{"compound": "La4Te2SeS", "space_group": "P2/m, No. 10", "system": "phosphorus substitutional on selenium, 1 in 4", "method": "SOGGA", "remark": "doubtful: the average over energy may be far from the value at the Fermi level itself, and can even change the other way", "density of states within about 0.4 eV of the Fermi level [states/eV per atom]": 0.512}
{"compound": "WCo4Al(10-10) slab", "space_group": "P-3m1, No. 164", "system": "8.0 Å film", "method": "r²SCAN+rVV10", "work function [eV]": 4.56}
{"compound": "MnCo4Ni4(1 0 0) slab", "space_group": "I4/mmm, No. 139", "system": "14.8 Å film", "method": "HSE06", "calculated band gap [eV]": 0.00}
{"compound": "Ca2ScBiO6(0 1 0) slab", "space_group": "P21/c, No. 14", "system": "11.5 Å film", "method": "r2SCAN", "electron affinity [eV]": 4.65}
{"compound": "WCr8(1 1 0) slab", "space_group": "I4/mmm, No. 139", "system": "12.1 Å film", "method": "r2SCAN", "mean distance to the nearest neighbour [Å]": 2.420, "distance between the film's outermost nuclei [Å]": 10.17, "shortest distance between two atoms [Å]": 2.385}
{"compound": "CsTlZn2Sb2(11-20) slab", "space_group": "P-3m1, No. 164", "system": "9.0 Å film", "method": "PBEsol", "calculated band gap [eV]": 0.52}
{"compound": "Mo2S3Te", "space_group": "Pmc21, No. 26", "system": "two-dimensional crystal, 2 layers", "method": "sX-LDA", "remark": "doubtful", "electron affinity [eV]": 5.71}
{"compound": "TiWB2", "space_group": "Amm2, No. 38", "system": "neutral titanium-on-tungsten antisite defect, 28-atom cell", "method": "PBEsol", "density of states within about 0.4 eV of the Fermi level [states/eV per atom]": 0.229}
{"compound": "calcium orthostannate", "space_group": "Pbam, No. 55", "method": "B3PW91", "calculated widest gap near the Fermi level [eV]": 4.812, "calculated gap between filled and empty levels [eV]": 4.812, "experiment": "band gap = 5.05 eV"}
{"compound": "VCr(0 0 1) slab", "space_group": "Imma, No. 74", "system": "8.3 Å film", "method": "PBEsol", "surface energy [J/m²]": 3.17}
{"compound": "Bi2S2Se", "space_group": "R-3m", "method": "MACE-MPA-0+D3(BJ) (machine-learned potential)", "shear modulus (Hill average) [GPa]": 15.16, "Young's modulus (Hill average) [GPa]": 38.55, "elastic constant C11 [GPa]": 68.57, "elastic constant C12 [GPa]": 26.58, "elastic constant C13 [GPa]": 17.72, "elastic constant C33 [GPa]": 26.32}
{"compound": "Ag6InAl", "space_group": "P4/mmm, No. 123", "system": "platinum substitutional on silver (next to 8 Ag, 2 Al and 2 In), 1 in 24", "method": "HSE06", "substitution energy [eV]": -1.06}
{"compound": "VIr3(0001) slab", "space_group": "P63/mmc, No. 194", "system": "8.6 Å film", "method": "HSE06", "calculated band gap [eV]": 0.00}
{"compound": "gallium monoxide", "system": "(110) thin film, about 9 Å thick, with Al for the outermost Ga", "method": "HSE06", "remark": "doubtful: this k-mesh is coarse for a metal", "work function [eV]": 4.78}
{"compound": "GeRhTe3", "space_group": "R-3, No. 148", "system": "two-dimensional crystal, 2 layers", "method": "r2SCAN", "ionization potential [eV]": 5.03}
{"compound": "TiNb2V", "space_group": "F-43m, No. 216", "method": "PBEsol+DMFT", "calculated band gap [eV]": 0.00}
{"compound": "La3Al2I2", "space_group": "P-1", "method": "PBEsol", "lattice constant a [Å]": 4.292, "lattice constant b [Å]": 10.08, "lattice constant c [Å]": 11.00}
{"compound": "Nb2CSb(11-20) slab", "space_group": "R-3m, No. 166", "system": "6.5 Å film", "method": "r2SCAN", "work function [eV]": 4.06}
{"compound": "Hf2RhAl3", "space_group": "R-3m", "system": "Au substituting for Rh, 1 in 4", "method": "HSE06", "density of states within about 0.4 eV of the Fermi level [states/eV per atom]": 0.502}
{"compound": "Nb4W3", "system": "(0001) thin film, about 13 Å thick ({111} on the underlying cubic axes), with Mo for the outermost W", "method": "r2SCAN", "work function [eV]": 4.05}
{"compound": "Ta3Mo", "space_group": "P-1, No. 2", "system": "neutral tantalum monovacancy (site 3 of 3), 32-atom cell, Ta-rich", "method": "PET-MAD-S 1.6 (machine-learned potential)", "defect formation energy [eV]": 3.18}
{"compound": "In4Al2B2Sb7As", "space_group": "Imm2, No. 44", "method": "PBEsol", "volume [Å³ per atom]": 27.9}
{"compound": "beta-molybdenum diboride", "space_group": "R-3m, No. 166", "system": "gallium substitutional on molybdenum, 1 in 8", "method": "PET-OMat-S (machine-learned potential)", "substitution energy [eV]": 3.60}
{"compound": "SrZrPI", "space_group": "R3m", "system": "Na substituting for Sr, 1 in 7", "method": "HSE06", "remark": "doubtful: it includes the strain energy of another functional's geometry", "substitution energy [eV]": 0.72}
{"compound": "CsUAuSe3(1 1 0) slab", "space_group": "Cmcm, No. 63", "system": "12.0 Å film", "method": "PBEsol", "mean distance to the nearest neighbour [Å]": 2.736, "distance between the film's outermost nuclei [Å]": 10.88, "shortest distance between two atoms [Å]": 2.456}
{"compound": "SrLaAgIn", "system": "(110) film, about 8 Å thick, with Zn for the outermost In", "method": "HISS+SOC", "work function [eV]": 2.82}
{"compound": "ZrSnS4", "space_group": "C2/m, No. 12", "system": "two-dimensional crystal, 2 layers", "method": "HISS", "ionization potential [eV]": 7.66}
{"compound": "BaRhPtIn2(1 0 0) slab", "space_group": "P4/nmm, No. 129", "system": "7.0 Å film", "method": "HSE06", "work function [eV]": 3.53}
{"compound": "CsHSe", "system": "(100) thin film, about 10 Å thick (on the ordered crystal's own axes), with Na for the outermost Cs", "method": "HSE06", "calculated band gap [eV]": 3.45}
{"compound": "Pb5S3Se2", "space_group": "C2/m, No. 12", "system": "nitrogen substitutional on sulfur (site 1 of 2), 1 in 9", "method": "PET-OMat-S (machine-learned potential)", "substitution energy [eV]": 3.23}
{"compound": "2H-tungsten ditelluride", "system": "germanium substitutional on tungsten, 1 in 8", "method": "rVV10", "remark": "doubtful", "net spin moment of the cell [μB]": 0.225, "largest spin moment on one atom [μB]": 0.024}
{"compound": "Zr2Ti2VC5", "space_group": "R-3m", "system": "P substituting for C (next to 3 Ti and 3 Zr), 1 in 20", "method": "LDA", "remark": "doubtful: it includes the strain energy of another functional's geometry", "substitution energy [eV]": 0.49}